DFT results

At the DFT (LDA) level, the monoclinic PtPd6Au2 (100) surface [C2/m, monoclinic] (thickness t = 4.2 Å) (remark: doubtful: it includes the strain energy of another functional's geometry) shows a specific surface energy of 2.2 J m⁻².
According to DFT-r2SCAN, Li substituting for Mn in Mn3Pt [Pm-3m] (1 in 24) has a density of electronic states g(E) within roughly 0.4 eV on either side of the Fermi level of 0.932 states/eV per atom, a spin polarisation in the vicinity of the Fermi level of 2.65 % and a largest on-site spin moment of 3.649 μ_B.
According to DFT-r2SCAN, a neutral N-site vacancy in hexagonal MoN [P63/mmc, hexagonal] (calculated in a cell of 32 atoms) has a density of electronic states g(E) within roughly 0.4 eV on either side of the Fermi level of 0.401 states/eV per atom.
At the DFT (LDA) level, the (110) surface of Ti5Rh4Pt [P4/mmm] (4.1 Å film) shows a vacuum work function of 4.0 eV.
At the DFT-PBEsol level, a neutral Ca vacancy (next to 1 Ga and 7 Zn) in Ca6Zn5Ga [Cmmm] (36-atom cell, from the pure elements) shows a defect formation enthalpy ΔH_f of 1.6 eV.
At the DFT-PBEsol level, the orthorhombic Y3Ni2Si2 (100) surface [Immm, orthorhombic] (thickness t = 4.0 Å) shows a density of electronic states g(E) within roughly 0.2 eV on either side of the Fermi level of 0.957 states/eV per atom.
At the TPSS level, a substitutional Sr impurity at the K site in cubic K2ScRuO6 [Fm-3m, cubic] (1 of 8 replaced) (remark: doubtful: it includes the strain energy of another functional's geometry) shows a substitution energy E_sub of -4.1 eV.
According to SevenNet-l3i5 (machine-learned potential), orthorhombic Mg5ZnGa6 [Immm, orthorhombic] has a heat of formation of -0.1 eV/atom.